DFT results

Formula; System; Method; Remark; Result
reaction IrCp(CO)2* → Ir(CO)2* + (Cp)* on Ir(211) precovered with 7.7 CO per nm²; slab area 1.82 × 10⁻¹⁴ cm² per cell; rev-vdW-DF2; "this method missed its lab check on clean surfaces' barriers; an adsorbate's ring lies on the surface, and has nearly left its metal; an adsorbed state may be short-lived; the saddle has no imaginary mode on a rigid slab"; activation barrier from the adsorbed reactant 0.06 eV
N2H4* → NH2NH* + H* step on an Ru(10-15) slab with 2.4 Me-amd per nm² already adsorbed; 1.69 nm² cell, Me-amd: N,N'-dimethylacetamidinate; optB88-vdW//rev-vdW-DF2; "the same calculation in rev-vdW-DF2 missed its lab check on clean surfaces' barriers; the barrier may be too high, as the path starts above the reactants' lowest state"; "activation barrier from the adsorbed reactant 0.89 eV; reverse activation barrier from the separately adsorbed products 1.00 eV"
ring opening of adsorbed cyclo[CCCHCHCH] to CCHCHCHC* on Pt(111); -; RPBE//rev-vdW-DF2; -; activation barrier from the adsorbed reactant 0.45 eV
the reaction RhCl(CO)2* → RhCl(CO)* + CO* on Si-terminated MnP-type RhSi(011) (axes b < a < c) precovered with 20.2 Rh per nm²; 1.58 nm² cell; optB88-vdW//rev-vdW-DF2; "the same calculation in rev-vdW-DF2 missed its lab check on clean surfaces' barriers; the surface itself rearranges; an adsorbed state may be short-lived; it may split as it lands"; activation barrier from the adsorbed reactant 0.16 eV